Sr3AgHBrF3 [Imm2] by HSEsol => theoretical smallest valence-to-conduction band separation at the same k-point 2.09 eV, D<sub>calc</sub> 4.63 g/cm^3, E<sub>compound</sub> − E<sub>competing</sub> phases 124 meV per atom
Fr<sub>2</sub>Mg<sub>2</sub>(SO<sub>4</sub>)<sub>3</sub> [P2<sub>1</sub>3] by HSE06 => E<sub>f</sub> -1.97 eV atom⁻¹
La<sub>5</sub>W<sub>2</sub>O<sub>12</sub> [C2/m] by r2SCAN+U with independent particles and r2SCAN+U's gap, where absorption reaches 1 per μm (remark: 0.38 eV above the gap) => absorption onset (α = 1 μm⁻¹) 1.40 eV
Cu<sub>3</sub>Pa<sub>7</sub>O<sub>19</sub> [C2] by r2SCAN+U => net spin moment 0.00 μ_B/atom
Li2BeSnTe4 [I-4], gap: G0W0, wavelength: 248, period: 100, width: 30, height: 150 by Meep, on r2SCAN+rVV10 with the gap of G₀W₀@r2SCAN => wire-grid extinction ratio (ER) at λ = 248 nm 43.4 dB, TM transmittance of the wire-grid polarizer at 248 nm 39 %
Pd<sub>3</sub>Pb<sub>2</sub>Sb [P6<sub>3</sub>/mmc] by r2SCAN => theoretical electronic band gap 0.00 eV
SbBr3 [Pnma] by HSE06 => theoretical smallest valence-to-conduction band separation at the same k-point 4.10 eV
BeAlAsTe [P3m1] by r2SCAN => theoretical electronic band gap 2.17 eV
monoclinic hafnium oxide [P2<sub>1</sub>/c] by r2SCAN => optical dielectric constant calculated with r2SCAN 4.54 [lab value: HfO2 (phase not stated): electronic permittivity 4 (from refractive index squared)]
ScHfB<sub>4</sub> [P6/mmm], (10-12) surface plane by r2SCAN => surface energy per unit area 2.82 J/m2
PbSb<sub>2</sub> [P4/nmm] by r2SCAN+rVV10 => bandwidth of hyperbolic dispersion 0.00 eV, C* value in CIELAB colour space 1, L* 95, CIELAB a* 0.00, b* 1, minimum principal-axis plasma energy ħω_p,min 5.64 eV
HgIn<sub>2</sub>Te<sub>3</sub>Se [P2<sub>1</sub>2<sub>1</sub>2<sub>1</sub>] by r2SCAN+rVV10 => E<sub>f</sub> -0.42 eV atom⁻¹
K<sub>2</sub>LiAgTeSe [P4/nmm], (112) surface plane by r2SCAN => surface energy per unit area 0.32 J/m2
Gd<sub>6</sub>Si<sub>3</sub>B [Amm2] by r2SCAN => atomic volume 23.3 Å³ per atom
Ba<sub>4</sub>Ca<sub>2</sub>NdAgHf<sub>8</sub>O<sub>24</sub> [Pmm2] by r2SCAN => E<sub>f</sub> -3.50 eV atom⁻¹
Li<sub>21</sub>Cr<sub>6</sub>Mn<sub>2</sub>Si<sub>16</sub>H<sub>2</sub>F<sub>17</sub> [I4/mmm] by r2SCAN => net spin moment 0.00 μ_B/atom
Zr2Sn [I4/mcm], spin-orbit: if heavy by the bands' velocities (r2SCAN, with PBEsol's spin-orbit correction) => r2SCAN plasma energy including any spin-orbit correction 3.31 eV
willemite-type zinc germanate, temperature: 300 by HSE06 => maximum directional lattice thermal conductivity κ<sub>lat</sub> at T = 300 K (BTE with HSE06 force constants) 10.08 W m-1 K-1, average isotopically pure lattice thermal conductivity at 300 K (BTE, HSE06) 6.83 W m-1 K-1, HSE06-BTE ratio of four-phonon to total scattering for heat-conducting modes at T = 300 K 9.7 %, phonon mean-free-path at a normalised accumulated thermal conductivity of 0.5 at 300 K (Peierls–Boltzmann equation, HSE06) 64.9 nm, a-axis lattice thermal conductivity at 300 K (BTE, HSE06) 5.06 W m-1 K-1, BTE-calculated LTC along the b axis at 300 K using HSE06 5.06 W m-1 K-1
Be2GeO4 [R-3], temperature: 300, mass of: Be, mass: 65.4 by Boltzmann equation in PET-MAD, on a structure that the potential relaxed and DFT didn't, with Be's mass set to 65.4 => wave-like tunneling fraction of κ<sub>L</sub> at 300 K from the Boltzmann transport equation with a machine learning potential and one element's atomic mass altered 2.86 %, proportion of heat-carrying phonon scattering due to 4-phonon interactions at 300 K (Peierls-Boltzmann equation, machine-learning force field, one element assigned a different mass) 3.2 %, phonon MFP at 50% κ<sub>L</sub> accumulation at 300 K from the MLIP-based BTE with the atomic mass of one element modified 142.8 nm, κ<sub>lat</sub>(300 K) along the a axis from the BTE with MLIP force constants and mass substitution on one element 20.21 W m-1 K-1, lattice thermal conductivity along the b axis at 300 K from the Boltzmann transport equation using a machine-learning potential with the atomic mass of one element changed 20.21 W m-1 K-1, c-axis κ<sub>L</sub> at 300 K (MLIP, phonon BTE, one element's mass modified) 37.76 W m-1 K-1
LiInSb<sub>2</sub> [Pca2<sub>1</sub>] by r2SCAN+rVV10 => E<sub>f</sub> -0.24 eV atom⁻¹
BaCa<sub>2</sub>O<sub>3</sub> [P-3m1], (10-11) surface plane by r2SCAN => surface energy per unit area 0.64 J/m2
Cu2HgGeTeS3 [Cm] by r2SCAN+rVV10 => atomic volume 21.6 Å³ per atom
InGe<sub>2</sub>As [Pmn2<sub>1</sub>], (122) surface plane by r2SCAN+rVV10 => surface energy per unit area 0.92 J/m2
Ba16Ga8TaNb7O48 [Fm-3m] by Meep, on r2SCAN with the gap of HSE06 => wire-grid extinction ratio (ER) at λ = 193 nm 55.1 dB, TM transmittance of the wire-grid polarizer at 193 nm 28 %